First-principles data

Ga₂SSeTe in Cm
functional: HSE
effective mass of electrons: 0.22 mₑ

Ag2HgGeS4 in I-4
functional: PBEsol+D3(BJ)
effective mass of electrons: 0.07 mₑ

Cs2NaScH6 in Fm-3m
functional: rSCAN
effective mass of electrons: 0.93 mₑ

BaMgAsH in P3m1
functional: TASK
effective mass of electrons: 0.43 mₑ

Sr4Ca4Si3Ge in I4mm
functional: r²SCAN
effective mass of electrons: 0.39 mₑ

PbBiO₂F in P2₁/m
functional: r2SCAN+rVV10
effective mass of electrons: 0.60 mₑ

selenium in C2/c
functional: TASK
effective mass of electrons: 0.22 mₑ

La3Al5SnO14 in P321
functional: GGA-PBEsol
effective mass of electrons: 0.50 mₑ

RhAsP in P2₁/c
functional: rev-vdW-DF2
remark: doubtful
effective mass of electrons: 1.88 mₑ

Na₆OTe₂ in P3̄m1
functional: GGA-PBEsol
effective mass of electrons: 0.19 mₑ

ordered Mg₀.₂₅Zn₀.₅Hg₀.₂₅Te in I4̄
functional: SCAN+rVV10
effective mass of electrons: 0.09 mₑ

ordered W₀.₅Mo₀.₅SeTe in Cm
functional: r2SCAN+D3(BJ)
effective mass of electrons: 0.61 mₑ

Mg₃S₂Se in Cm
functional: DFT-LDA
effective mass of electrons: 0.22 mₑ

KNaTaNbO6 in Pmmm
functional: GGA-PBEsol
effective mass of electrons: 0.39 mₑ

KLiTa2O6 in R3
functional: DFT-LDA
effective mass of electrons: 1.07 mₑ

CsVCl₆ in C2/m
functional: r²SCAN
remark: doubtful
effective mass of electrons: 2.10 mₑ